First-principles data

We ran LDA on BaRuTe (space group P$\bar{6}$m2) and found that its volume per atom is 27.3 Å3/atom.

When Ta$_3$Pd$_2$ (space group I4/mmm) (-1% biaxial strain in the (001) plane) is calculated with PBEsol, the volume per atom is 16.3 Å3/atom.